DFT results

TeS (space group C2); r²SCAN+D3(BJ); formation energy -0.02 eV/atom
S$_3$Se$_2$Sn$_3$Te (space group Cm, monoclinic), isolated sheet, 1-layer; r²SCAN+D3(BJ); formation energy -0.35 eV/atom
Al$_3$MnSi$_2$Y$_3$ (space group P$\bar{6}$2m, hexagonal); MS2; formation energy -0.63 eV/atom
MgHfPt2Bi2 (space group I-42d); r2SCAN (remark: doubtful: it includes the strain energy of another functional's geometry); formation energy -0.72 eV/atom
AlGaHgSe$_2$Te$_2$ (space group P1, triclinic); PBEsol; formation energy -0.44 eV/atom
InO$_3$Sc (space group R3m, rhombohedral); MACE-MPA-0 (machine-learned potential); formation energy -2.65 eV/atom
AuCuF$_6$ (space group R$\bar{3}$, rhombohedral); PBEsol; formation energy -1.18 eV/atom
La2Co3CuAs4 (space group P-4m2); PET-OMat-S (machine-learned potential); formation energy -0.74 eV/atom